First-principles data

1. UBC (Cmcm), (100) surface, 5.4 Å film: r²SCAN work function 3.46 eV
2. SnPtSc2 (P21/m), neutral Pt-on-Sn antisite, 32-atom supercell, elemental reference states: r²SCAN formation energy -0.55 eV
3. Sn3AlZr5 (P63/mcm): HISS mean density of states in a window of roughly ±0.4 eV centred on EF 0.501 states/eV per atom
4. Ir2B3 (P63/mmc): PET-OMat-S (machine-learned potential) volume 10.1 Å^3/atom
5. Pd2AgSn (P4/mmm): optB88-vdW mean density of states in a window of roughly ±0.4 eV centred on EF 0.466 states/eV per atom
6. SnPtTe (Pca21), neutral Sn vacancy, 24-atom supercell, elemental reference states: r²SCAN formation energy 3.15 eV
7. RuLaNAs (P4/nmm): GGA-PBEsol (remark: without LO-TO splitting) highest-frequency Γ mode without LO–TO splitting 641 1/cm
8. GaIn2AgSc4 (R-3m), (10-10)-oriented surface, 5.6 Å thick: WC mean density of states in a window of roughly ±0.2 eV centred on EF 1.243 states/eV per atom